Simulation summary

- near-interface Si dangling bond with three N back-bonds at Si₃N₄ on both polar faces of GaN, 5.1 Å into the amorphous Si3N4 from interface 2, the N face, (000-1), of GaN against Si3N4, total charge 0, reaction: among the atoms of Si-H + NH3, a step that breaks Si-H, Si-H and N-H and forms Si-H, Si-H and H-N: r2SCAN (remark: one path at one site in one model; not checked against measurements) energy of the initial state relative to the neutral passivated site alone and NH3 in the gas 0.55 eV, energy of the final state relative to the neutral passivated site alone and NH3 in the gas 0.55 eV
- gas-phase ion-pair formation e⁻ + SbCl2(SMe) → SbCl(SMe)⁺ + Cl⁻ + e⁻: ωB97M-V//ωB97X-D3(BJ) (remark: not checked against measurements) thermochemical threshold energy at 0 K 7.29 eV
- the product complex of the gas-phase oxygen transfer Ir(MeCp) + N2O → IrO(MeCp) + N2, triplet: ωB97M-V//ωB97X-D3(BJ) (remark: not checked against measurements; strong spin-orbit coupling is left out) enthalpy at 298 K relative to the separated reactants -355.4 kJ/mol
- SiH(NMe2)3 adsorbed on bare β-Ga2O3(010), coverage 0.73 per nm², reacted: split into SiC4H12N2 (on Ga and O), H (on Ga) and C2H6N (on Ga), 1 Si-H and 1 Si-N bonds opened: ωB97M-V//r2SCAN+rVV10 (remark: not checked against measurements; the surface is metastable, as it has a lower form; other products may be lower) reactive adsorption energy from the gas (negative if exothermic) -3.90 eV
- Si₃N₄ (amorphous, 4.3 NH₂ + 4.3 NH per nm²), F atom (bonded to Si of the surface) of reacted hexafluorobutadiene (split into C4F5 (on N) and F (on Si)), coverage 0.86 per nm²: PBEsol ΔSCF on r2SCAN+rVV10 geometries (remark: its lab check passed, but had no case like this; one small patch, and a learned potential made the glass; the surface is metastable, as it has a lower form; other products may be lower) core-level F 1s binding energy (from the vacuum level of the adsorbate-free surface, calibrated to one measured line) 689.65 eV
- layered hexagonal (held flat) GaN with Lu on 8.33% of the cation sites, clamped to the wurtzite phase's (0001) plane at +3% biaxial strain, one quasi-random Ga44Lu4N48 cell: r2SCAN+rVV10 (remark: not checked against measurements) lattice constant a 3.318 Å, lattice constant c 4.771 Å
- gas-phase reaction ScCl2(NiPr2) → ScCl2 + NiPr2: PBE0-D3(BJ) Sc-N distance to the leaving ligand in the reactant 1.945 Å, total Wiberg-Mayer bond order to the leaving ligand 0.95, relaxed force constant of the bond that breaks 291 N/m, Bader charge on the leaving ligand in the reactant -0.51 e, electronic dissociation energy to unrelaxed fragments 400 kJ/mol
- Si(110) slab with one H adsorbed on each Si atom of the top layer, reaction Si-H* + SiHCl3 → Si-SiCl3* + H2, 1.25 nm² cell: rev-vdW-DF2//r2SCAN+rVV10 (remark: r2SCAN+rVV10 missed its lab check on barriers) activation barrier (from the adsorbed state) 2.45 eV, transition-state energy (relative to the separated reactants) 2.15 eV
- bare tungsten(110), reaction Hf(NEtMe)4 → C12H31HfN4* + H* (by C-H scission; Hf(NEtMe)4 = tetrakis(ethylmethylamido)hafnium) at a full inhibitor layer of acetylacetone (enol) (bound by Hacac → C5H7O2* + ½ H2; 2.7 per nm²), 1.48 nm² cell, gas at 10 Pa: transition-state theory on r2SCAN+rVV10 (remark: not checked against measurements; a product has no bond to the surface, and might desorb; assumes that the H is carried off; with estimated vibrations) log10 of the net rate per site in s⁻¹, ignoring competing reactions (150 °C) -19.6, log10 of the net rate per site in s⁻¹, ignoring competing reactions (250 °C) -17.3, log10 of the net rate per site in s⁻¹, ignoring competing reactions (350 °C) -15.7
- D023-Ga₃Zr (space group I4/mmm), r2SCAN structure: r2SCAN mean Fermi velocity 9.17 ×10⁵ m/s
- the aqueous conversion of [ZrF2(OH)2(H2O)2] (distorted octahedral, singlet) to [ZrF2(OH)2(H2O)3] (pentagonal bipyramidal, singlet), balanced by liquid water: LC-ωPBE-D3(BJ)/SMD//B3LYP-D4 with no outer waters (remark: not checked against measurements) standard Gibbs energy change at 25 °C 31.0 kJ/mol
- transition state of the gas-phase protolysis Ru(EtCp)(dmpd) + N2H4 → Ru(NH2NH)(dmpd) + EtCpH, singlet path; EtCpH: 1-ethylcyclopentadiene, dmpd: 2,4-dimethylpentadienyl: ωB97X-D3(BJ) H-C distance (forming bond) 1.39 Å, H-C Mayer bond order (forming bond) 0.53